Q: What does r2SCAN+rVV10 give for Mo-site Re paired with a neighbouring Se vacancy in free-standing ML 2H-MoSe<sub>2</sub> (remark: such values missed their lab check)?
A: The ε(+1/0) − E<sub>v</sub> is 0.35 eV, the E<sub>c</sub> − ε(+1/0) is 1.22 eV, the ε(+1/0) − E<sub>vac</sub> is -5.23 eV, the ε(0/−1) − E<sub>v</sub> is 1.36 eV, the E<sub>c</sub> − ε(0/−1) is 0.21 eV and the ε(0/-1) − E<sub>vac</sub> is -4.22 eV.

Task: estimate the CCSD(T)//ωB97X-D3(BJ) result for F⁻ production by DEA to gas-phase GaF<sub>2</sub>I with GaFI as the neutral fragment (remark: not checked against measurements).
Answer: thermochemical threshold E<sub>th</sub>(0 K) 1.85 eV

Q: What does r²SCAN give for an Al-for-Ta substitution in cubic tantalum(IV) carbide (TaC) [Fm-3m, cubic] (chemical-potential range limited by precipitation of the pure elements or by vacancies forming spontaneously, without other compounds as competing phases) (remark: not checked against measurements)?
A: The defect formation energy of dissolved Al, Ta-rich chemical potentials, bulk Al reference is 0.69 eV and the defect formation energy of dissolved Al, C-rich chemical potentials, bulk Al reference is 0.06 eV.

Task: estimate the scalar-relativistic r2SCAN result for an isolated system of one neutral rubidium atom and one neutral ruthenium atom (lowest state found, positive when the dipole vector (− to +) points toward Ru).
Answer: dipole moment function μ(R) at R = 0.3 Å -2.46 D, dipole moment function μ(R) at R = 0.35 Å 4.23 D, dipole moment function μ(R) at R = 0.4 Å 1.84 D, dipole moment function μ(R) at R = 0.45 Å 1.46 D, dipole moment function μ(R) at R = 0.5 Å 1.11 D and dipole moment function μ(R) at R = 0.6 Å 0.66 D